3L MoS$_2$/WS$_2$/WS$_2$ (bottom → top, AbA CaC AbA) (stacking listed bottom to top, anions in uppercase, layers strained to a common in-plane lattice constant) was studied in rev-vdW-DF2 with spin-orbit coupling (remark: not checked against measurements), where its layer 2 contribution to the CBM (layers counted from the bottom) equals 46 % and its layer 3 contribution to the CBM (layers counted from the bottom) equals 14 %.